Calculated properties

| compound | symmetry | case | theory | mean atomic volume [Å3/atom] |
|---|---|---|---|---|
| lanthanum indium fluoride (LaInF6) | Fm-3m | +1% biaxial strain in the (001) plane | r2SCAN | 21.8 |
| Cd5S4Se | R3m | at 6 GPa | PET-OMat-S (machine-learned potential) | 24.5 |